Simulation summary

According to DFT (PBEsol), perovskite BaTiO₃ with 1 In and 1 Ta both substituting for Ti per 8 formula units (lowest-energy config. found, stress = 0, SG Cm) (remark: not checked against measurements) has a frequency of the lowest optical mode at Γ in the 40-atom cell without LO-TO splitting of 90 1/cm and a highest optic-mode wavenumber at the Brillouin-zone centre (cell of 40 atoms, LO–TO splitting omitted) of 820 1/cm.